Simulation summary

Q: What does a tunnelling model on HSE06+SOC give for a-Ti$_{0.50}$(Si,Ge)0.50/Si$_{0.5}$Ge$_{0.5}$ contact sample no. 6 with As_Ge at film site no. 6 (5 Ti + 2 Si coordination)?
A: The log10 of the contact resistivity in Ω cm² is -8.72.

Q: What does a tunnelling model on r2SCAN (VASP, relaxed) give for the sulfur dopant replacing silicon at site 1 of atomic plane 2 (coordinated by 4 Si) at the interface between silicon and amorphous Ti$_{0.50}$Si$_{0.50}$, sample 23?
A: The log10 of the contact resistivity in Ω cm² is -9.42.

Task: estimate the a tunnelling model on r2SCAN (our DFT code, unrelaxed) result for the boron dopant replacing silicon at site 1 of atomic plane 3 (coordinated by 4 Si) at the interface between silicon and amorphous Ti$_{0.33}$Si$_{0.67}$, sample 3.
Answer: log10 of the contact resistivity in Ω cm² -9.44

Q: What does a tunnelling model on r2SCAN (VASP, relaxed, spin orbit: False) give for indium replacing silicon at site 1 (surrounded by 1 Hf and 4 Si) in atomic plane 2 of sample 3 of an amorphous Hf$_{0.50}$Si$_{0.50}$ contact on silicon?
A: The log10 of the contact resistivity in Ω cm² is -8.84.

Q: What does a tunnelling model on r2SCAN (VASP, unrelaxed) give for C replacing Si in atomic plane 1 of the interface between amorphous Ti$_{0.50}$Si$_{0.50}$ and Si (site 1, coordinated to 2 Ti and 3 Si, wide sample 1)?
A: The log10 of the contact resistivity in Ω cm² is -9.33.

Task: estimate the a tunnelling model on HSE06+SOC result for boron replacing silicon at site 3 (surrounded by 3 Co and 2 Si) in atomic plane 1 of sample 4 of an amorphous Co$_{0.50}$Si$_{0.50}$ contact on silicon.
Answer: log10 of the contact resistivity in Ω cm² -9.07

Q: What does a tunnelling model on HSE06+SOC give for Ga-doped a-Ti$_{0.50}$(Si,Ge)0.50/Si$_{0.5}$Ge$_{0.5}$ contact sample 4 (dopant on Si site 1, plane 3, coordination: 3 Ge + 1 Si)?
A: The log10 of the contact resistivity in Ω cm² is -9.13.

Task: estimate the a tunnelling model on HSE06+SOC result for the Se_Ge substitutional defect with 1 Ti, 2 Ge and 1 Si nearest neighbors at site 3 in plane 1 of Si$_{0.5}$Ge$_{0.5}$/a-Ti$_{0.33}$(Si,Ge)0.67 interface sample 2.
Answer: log10 of the contact resistivity in Ω cm² -9.28

Task: estimate the a tunnelling model on HSE06 (VASP, unrelaxed) result for Al replacing Si in atomic plane 1 of the interface between amorphous Ti$_{0.50}$Si$_{0.50}$ and Si (site 5, coordinated to 1 Ti and 4 Si, wide sample 6).
Answer: log10 of the contact resistivity in Ω cm² -8.75

Task: estimate the a tunnelling model on r2SCAN (VASP, relaxed) result for the arsenic dopant replacing germanium at site 1 of atomic plane 3 (coordinated by 4 Ge) at the interface between germanium and amorphous Ti$_{0.50}$Ge$_{0.50}$, sample 2.
Answer: log10 of the contact resistivity in Ω cm² -9.55

Q: What does a tunnelling model on r2SCAN (VASP, relaxed) give for P-doped a-Ti$_{0.50}$(Si,Ge)0.50/Si$_{0.5}$Ge$_{0.5}$ contact sample 9 (dopant on Si site 1, plane 3, coordination: 2 Ge + 2 Si)?
A: The log10 of the contact resistivity in Ω cm² is -9.43.

Q: What does a tunnelling model on r2SCAN (VASP, relaxed) give for the antimony dopant replacing silicon at site 1 of atomic plane 4 (coordinated by 4 Si) at the interface between silicon and amorphous Zr$_{0.50}$Si$_{0.50}$, sample 2?
A: The log10 of the contact resistivity in Ω cm² is -9.36.